DFT (PBE) gives AuCu3-type YSn3 (space group Pm-3m) a calculated bandgap of 0.00 eV. HSE06 hybrid DFT predicts that cubic F6InLiRb2 (space group No. 225) has a calculated bandgap of 7.85 eV. r2SCAN meta-GGA gives orthorhombic B3ReW2 (space group No. 63) a calculated bandgap of 0.00 eV. HSE06 hybrid DFT gives KCN (space group Pmmn) a calculated bandgap of 6.89 eV. r2SCAN+U+rVV10 predicts that monoclinic LiMn4O8 (space group No. 8) has a calculated bandgap of 1.02 eV. HSE06 hybrid DFT gives monoclinic Na2O2Zn (space group No. 14) a calculated bandgap of 3.12 eV. HSE06 hybrid DFT gives rhombohedral CaO6Sc2Th (space group No. 146) a calculated bandgap of 6.10 eV. HSE06 hybrid DFT predicts that cubic K2PtBr6 (space group Fm-3m) has a calculated bandgap of 2.10 eV. HSE06 hybrid DFT gives orthorhombic CsMo2O8Tm (space group No. 49) (remark: 4f levels left out) a calculated bandgap of 5.00 eV. GW (G₀W₀@HSE06) gives tetragonal BaFMgSb (space group No. 129) (start: HSE06) a calculated bandgap of 2.32 eV. HSE06 hybrid DFT predicts that tetragonal Cs2HgO2 (space group No. 139) has a calculated bandgap of 3.44 eV. r2SCAN meta-GGA predicts that Na2MoO4 (space group Cmcm) has a calculated bandgap of 4.81 eV. Experiment gives Na2MoO4 (Fd-3m) an optical gap of 4.57 eV (absorption edge from [F(R)hv]^2 plot, UV-Vis diffuse reflectance).